| formula | space group | system | method | remark | result |
|---|---|---|---|---|---|
| O vacancy holding one H in amorphous Ga-Zn oxide (Ga:Zn = 5:1) | - | site average | HSE06 (relaxed in HSE06) | a learned potential made the glass; not checked against measurements | reaction energy per H of filling the vacancy from H2 gas (negative if favourable) (charge 0 when empty and +1 when filled, Fermi level at the conduction band minimum) 0.48 eV; reaction energy per H of filling the vacancy from H2 gas (negative if favourable) (charge +2 when empty and +1 when filled, Fermi level at the conduction band minimum) -1.07 eV |
| 6.25 cat.% Sr-doped ZrO₂ in the m-phase (P21/c) with 3.12% of its O sites vacant for charge balance and the dopants progressively filling adjoining cation layers perpendicular to the b direction of the ferroelectric cell | - | no external stress, supercell composition Zr₃₀Sr₂O₆₂ | r2SCAN+rVV10 | not checked against measurements | energy relative to the polar Pca21 phase -7.9 meV per formula unit |
| third intermediate in the aqueous cleavage of the Ti-O bond of TiF3-OTi(OH)3 (a cluster model of TiO2) by HF2⁻ | - | 3 further explicit waters, etchant at 1 mol/L, a path on which the metal first binds the new group; at this point: with the bond whole and a new group other than water on the metal | ωB97M-V/SMD//B3LYP-D4 | - | Ti-O Wiberg bond order (bond to the leaving group) 0.36; intrinsic atomic orbital charge on the central Ti 1.65 e; intrinsic atomic orbital charge on the leaving O -0.79 e |
| gas-phase dissociative ionization e⁻ + InMe2(hfac) → InMe(hfac) + CH3⁺ + 2 e⁻ | - | hfac: hexafluoroacetylacetonato | B2GP-PLYP-D3(BJ)//ωB97X-D3(BJ) | not checked against measurements | thermochemical threshold energy at 0 K 12.54 eV |
| pristine Ir(111) | - | reaction aniline → C6H6N* + H* (by C-H scission), at a gas pressure of 10 Pa, in a 1.02 nm² simulation cell | transition-state theory on rev-vdW-DF2//r2SCAN+rVV10 | this method missed its lab check on sticking probabilities; assumes that the H is carried off; with estimated vibrations | log10 of the net rate per site in s⁻¹, ignoring competing reactions (150 °C) 0.3; log10 of the net rate per site in s⁻¹, ignoring competing reactions (250 °C) 3.0; log10 of the net rate per site in s⁻¹, ignoring competing reactions (350 °C) 4.2; log10 of the net rate per site in s⁻¹, ignoring competing reactions (450 °C) 4.3 |
| 180° wall between polar domains on the (31-40) plane of wurtzite ZnO | - | IDB*, kink density 1 per 3.5 cells, wall displacement via kink migration, εxx = εyy = +2% with z along the polar axis | r2SCAN+rVV10 | not checked against measurements | wall energy 174.3 mJ/m²; barrier for the whole wall to move one step 47.1 mJ/m²; field that removes the barrier for the whole wall to move at 0 K 13 MV/cm; change in polarization across the wall 152.5 μC/cm² |
| gaseous MgI(OH) | - | name: hydroxoiodomagnesium | r2SCAN-D4//ωB97X-D3(BJ) | not checked against measurements | vertical ionization energy 9.34 eV; adiabatic ionization energy 9.26 eV; vertical electron affinity 0.32 eV; adiabatic electron affinity 0.94 eV; anion vertical detachment energy 1.73 eV |
| InGaZnO₄ | P2/m, No. 10 | N incorporated on the O sublattice (N_O), Ga and Zn ordered in rows, charge -1, on the O site with 2 Ga at 1.90 Å and 2 Zn at 1.99 to 2.34 Å, atom: Ga with 1 N at 1.87 Å and 4 O at 1.90 to 2.34 Å, 1.9 Å from the defect | HSE06 ΔSCF on r2SCAN geometries | such values missed their lab check, which had only other elements | core-level Ga 2p binding-energy shift (relative to the perfect crystal) -0.86 eV |
| pristine Ru(0001) | - | reaction Hf(NMe2)4 → Hf(NMe2)3* + NMe2* (Hf(NMe2)4 = tetrakis(dimethylamido)hafnium) at a full inhibitor layer of bis(dimethylamino)dimethylsilane (bound by SiMe2(NMe2)2 → SiC6H17N2* + ½ H2; 1.9 per nm²), surface cell area 1.57 nm² | rev-vdW-DF2//r2SCAN+rVV10 | not checked against measurements; from a constrained structure, not a true saddle; the inhibitors move aside, over an unknown barrier | transition-state energy (relative to the separated reactants) 2.10 eV; activation barrier (from the adsorbed state) 2.68 eV; shift of the transition-state energy by the inhibitor (inhibited less uninhibited surface, each at its best site) 4.66 eV |
| a-In-Ga-O (cation ratio In:Ga = 1:1) | - | In atom (bonded to 6 O; to 5 O without the defect; 2.72 Å from the defect) at interstitial H (charge +1; as a hydroxyl; nearest metals In at 2.7 Å, In at 2.7 Å, In at 2.7 Å, Ga at 3.0 Å and In at 3.3 Å) | LAK on r2SCAN geometries | such values missed their lab check, which had only other elements; a learned potential made the glass; the sign means little, as η is near 1 | quadrupole coupling C_Q of ¹¹⁵In 169 MHz |
| slab model of the orthorhombic Pca21 Hf₀.₅Zr₀.₅O₂ (101) surface (free-standing, 4 cation layers) | - | Ps along c, interleaved Hf and Zr atomic layers, nothing adsorbed | r2SCAN+rVV10 | the same calculation in HSE06 missed its lab check; the k-mesh can miss a band edge | ionisation energy (from the bulk band edge, polarization's positive face) 5.92 eV; ionisation energy (from the bulk band edge, polarization's negative face) 6.86 eV |
| Cl transfer from TiCpCl3* to AlCl₂* giving TiCpCl2* and AlCl₃* on Al-terminated γ-TiAl(110) | - | - | rev-vdW-DF2 | the program warned about an electronic state; the saddle is only one stage's, and another may be higher; DFT didn't follow the whole path | Ti-Cl distance in the transition state (breaking bond) 2.34 Å; Cl-Al distance in the transition state (forming bond) 2.95 Å; magnitude of the transition state's imaginary frequency (rigid slab) 35 cm-1; net Bader charge on the adsorbate in the transition state -1.35 e; zero-point correction to the forward barrier 0.00 eV |
| wurtzite CoO(0001) with 5.7 bridging OH per nm² (a model of cobalt's native oxide) versus amorphous SiO2 with 4.1 OH per nm² | - | initial uptake of tricarbonyl(trimethylenemethane)ruthenium after the inhibitor acetic acid (100 Pa; a full layer wherever it stays), at 10 Pa precursor | transition-state theory on optB88-vdW//r2SCAN+rVV10 (no better than guessing on published processes) | r2SCAN+rVV10 missed its lab check on sticking probabilities; first steps on ideal surfaces, not a film's selectivity; one patch of a glass that a learned potential made; the limits are for a further step that takes 1 s or no time; the reference surface relaxed to a lower form; the slab has a lower form; this approach missed its lab check on selectivity; this method nearly closes the oxide's gap; uptake on SiO2 may be too high; uptake on oxidised Co may be too high | lower limit of log10 of the uptake rate on oxidised Co over that on SiO2 (150 °C) -6.6; upper limit of log10 of the uptake rate on oxidised Co over that on SiO2 (150 °C) -5.0 |
| nonpolar layered hexagonal AlN in which the layers are held flat and scandium substitutes for 41.7% of the cations by filling neighboring basal layers in sequence | - | no external stress, supercell composition Al₂₈Sc₂₀N₄₈ | LDA | - | lattice constant a 3.478 Å; lattice constant c 4.187 Å |
| m-HfO₂ | - | Si incorporated on the Hf sublattice (Si_Hf), charge +1, spin 1/2, about C1 symmetry, nucleus: O with 3 Hf at 2.07 to 2.15 Å, 4.2 Å from the atom with the most spin | r2SCAN on HSE06 geometries | in a test radical the isotropic part was over 25% off the all-electron value | isotropic ¹⁷O hyperfine coupling a -5.15 MHz; axial ¹⁷O hyperfine coupling b (A∥ = a + 2b) -2.66 MHz |
| a-In–Ga–Zn–O with cation ratio In:Ga:Zn = 5:1:6 | - | Zn atom (bonded to 5 O at 1.98 to 2.29 Å), defect-free quenched configuration #3 | LAK on r2SCAN geometries | such values missed their lab check; a learned potential made the glass | quadrupole coupling C_Q of ⁶⁷Zn 20.9 MHz |
| 2×1-reconstructed (100) face of silicon with one hydrogen atom chemisorbed on every dimer atom | - | band of the rock of CH3 bonded to Si (mixed with the antisymmetric Si-C stretch of CH3 bonded to Si; the 2nd highest in wavenumber of 3 such; 2 modes per cell) at the reacting site after the step Si-H* + SiMe3(NMe2) → Si-SiMe3* + HNMe2, 1.2 nm² surface cell | PBEsol | not checked against measurements; the product may have lower forms; rough, from few k-points | infrared intensity (per cell, summed over both in-plane directions) 16 km/mol |
| the gas-phase silylation GeH4 + SiH4 → GeH3SiH3 + H2 | - | - | PBE0-D3(BJ)//ωB97X-D3(BJ) | not checked against measurements | reaction enthalpy at 298 K -6.7 kJ/mol |
| two-atom system of uncharged B and Fe in free space | - | lowest electronic state found, head-on collision, vs. center-of-mass energy | scalar-relativistic Hartree-Fock | not checked against measurements | distance of closest approach (at 3 eV) 1.437 Å; distance of closest approach (at 10 eV) 1.158 Å; distance of closest approach (at 30 eV) 0.918 Å; distance of closest approach (at 100 eV) 0.687 Å; distance of closest approach (at 300 eV) 0.4987 Å; distance of closest approach (at 1000 eV) 0.3132 Å |
| magnesium- and germanium-codoped wurtzite GaN, with 25% and 25% of cation sites occupied, respectively | - | zero pressure, one Ga₂₄Mg₁₂Ge₁₂N₄₈ SQS | r2SCAN+rVV10 | not checked against measurements | lattice constant a 3.208 Å; lattice constant c 5.180 Å |
| 4H-SiC | P63mc | O on C's site next to interstitial H, 4H polytype, charge +1, C1 symmetry, atom: the defect's H, with 2 Si as neighbours | r2SCAN | the structure may be metastable in r2SCAN | on-site force constant (stiffest axis, with all other atoms held) 17.7 eV/Å²; on-site force constant (middle axis, with all other atoms held) 3.85 eV/Å²; on-site force constant (softest axis, with all other atoms held) 3.05 eV/Å²; harmonic zero-point energy with H less that with D 73 meV |
| CH-covered Si/Ti-terminated C54-TiSi₂(131) (a < b < c setting) | - | supercell area of 1.11 nm² | r2SCAN+rVV10//rev-vdW-DF2 | not checked against measurements; the surface itself rearranges | mean formation energy per adsorbate (10.9 per nm², against CH4(g) and H2(g)) 1.32 eV |
| monoclinic ZrO₂ | P2₁/c, No. 14 | Sn interstitial defect (Snᵢ), ground-state configuration along the migration path | HSE06 | a rival form or path lies close; not checked against measurements | relaxation volume (charge 0) 18.4 Å³ |
| Mn at the Σ7 (111) twist grain boundary in fcc Cu | - | most stable site, one solute atom per 1.16 nm² | r2SCAN | - | shortest Mn-Cu distance from the solute 2.39 Å; Bader charge of the Mn solute 0.73 e; Hirshfeld magnetic moment of the Mn solute 3.96 μB; Voronoi volume of the Mn solute 12.6 Å³ |